Simulation summary

r2SCAN meta-GGA run on HfMnPt2 (space group No. 123) finished: average atomic basin volume of hafnium from Bader analysis = 12.2 Å^3, average atomic basin volume of manganese from Bader analysis = 11.2 Å^3, average atomic basin volume of platinum from Bader analysis = 21.4 Å^3
r²SCAN+rVV10 run on Ba2SiTe5 (space group No. 8) finished: average atomic basin volume of barium from Bader analysis = 29.8 Å^3, average atomic basin volume of silicon from Bader analysis = 16.3 Å^3, average atomic basin volume of tellurium from Bader analysis = 46.1 Å^3
r²SCAN+rVV10 run on C5H7BrO2Pd (space group No. 2) finished: average atomic basin volume of palladium from Bader analysis = 20.3 Å^3, average atomic basin volume of hydrogen from Bader analysis = 5.9 Å^3, average atomic basin volume of carbon from Bader analysis = 9.0 Å^3, average atomic basin volume of oxygen from Bader analysis = 15.9 Å^3, average atomic basin volume of bromine from Bader analysis = 33.2 Å^3
r2SCAN meta-GGA run on BiCeLi2S4 (space group No. 10) finished: average atomic basin volume of lithium from Bader analysis = 4.1 Å^3, average atomic basin volume of cerium from Bader analysis = 19.9 Å^3, average atomic basin volume of bismuth from Bader analysis = 21.5 Å^3, average atomic basin volume of sulfur from Bader analysis = 31.7 Å^3
r2SCAN meta-GGA run on Li2NiP2S6 (space group No. 149) finished: average atomic basin volume of lithium from Bader analysis = 3.6 Å^3, average atomic basin volume of nickel from Bader analysis = 11.0 Å^3, average atomic basin volume of phosphorus from Bader analysis = 11.3 Å^3, average atomic basin volume of sulfur from Bader analysis = 27.6 Å^3
r2SCAN meta-GGA run on CaO7Rb2V2 (space group No. 14) finished: average atomic basin volume of rubidium from Bader analysis = 25.8 Å^3, average atomic basin volume of calcium from Bader analysis = 12.1 Å^3, average atomic basin volume of vanadium from Bader analysis = 7.5 Å^3, average atomic basin volume of oxygen from Bader analysis = 17.9 Å^3
r²SCAN+rVV10 run on C26H22Bi2Br6S4 (space group No. 2) finished: average atomic basin volume of carbon from Bader analysis = 11.0 Å^3, average atomic basin volume of bismuth from Bader analysis = 22.0 Å^3, average atomic basin volume of hydrogen from Bader analysis = 6.7 Å^3, average atomic basin volume of sulfur from Bader analysis = 21.9 Å^3, average atomic basin volume of bromine from Bader analysis = 39.2 Å^3
r2SCAN meta-GGA run on NiPt2Y3Zn3 (space group No. 189) finished: average atomic basin volume of yttrium from Bader analysis = 14.9 Å^3, average atomic basin volume of nickel from Bader analysis = 17.7 Å^3, average atomic basin volume of platinum from Bader analysis = 27.8 Å^3, average atomic basin volume of zinc from Bader analysis = 17.2 Å^3
r²SCAN+U run on BCrMgO4 (space group No. 62) finished: average atomic basin volume of magnesium from Bader analysis = 4.7 Å^3, average atomic basin volume of chromium from Bader analysis = 7.8 Å^3, average atomic basin volume of boron from Bader analysis = 1.2 Å^3, average atomic basin volume of oxygen from Bader analysis = 12.5 Å^3
r2SCAN meta-GGA run on Al2Au7Cu2 (space group No. 71) finished: average atomic basin volume of copper from Bader analysis = 12.1 Å^3, average atomic basin volume of gold from Bader analysis = 20.2 Å^3, average atomic basin volume of aluminum from Bader analysis = 7.0 Å^3
r2SCAN meta-GGA run on AgIn3Mg12 (space group No. 123) finished: average atomic basin volume of magnesium from Bader analysis = 10.9 Å^3, average atomic basin volume of silver from Bader analysis = 49.7 Å^3, average atomic basin volume of indium from Bader analysis = 55.2 Å^3
r²SCAN+rVV10 run on As4Cl2Cu2S3 (space group No. 11) finished: average atomic basin volume of copper from Bader analysis = 13.2 Å^3, average atomic basin volume of arsenic from Bader analysis = 23.5 Å^3, average atomic basin volume of sulfur from Bader analysis = 22.9 Å^3, average atomic basin volume of chlorine from Bader analysis = 27.3 Å^3
r2SCAN meta-GGA run on Co5Ti4Y (space group No. 123) finished: average atomic basin volume of yttrium from Bader analysis = 15.0 Å^3, average atomic basin volume of titanium from Bader analysis = 10.0 Å^3, average atomic basin volume of cobalt from Bader analysis = 17.7 Å^3
r2SCAN meta-GGA run on LaYSc (space group P3m1) finished: average atomic basin volume of lanthanum from Bader analysis = 35.5 Å^3, average atomic basin volume of yttrium from Bader analysis = 28.8 Å^3, average atomic basin volume of scandium from Bader analysis = 29.4 Å^3
r2SCAN meta-GGA run on BaBiF5 (space group No. 15) finished: average atomic basin volume of barium from Bader analysis = 23.4 Å^3, average atomic basin volume of bismuth from Bader analysis = 15.9 Å^3, average atomic basin volume of fluorine from Bader analysis = 14.3 Å^3
r2SCAN meta-GGA run on Sr2Au2Al (space group C2/c) finished: average atomic basin volume of strontium from Bader analysis = 20.8 Å^3, average atomic basin volume of gold from Bader analysis = 35.1 Å^3, average atomic basin volume of aluminum from Bader analysis = 20.3 Å^3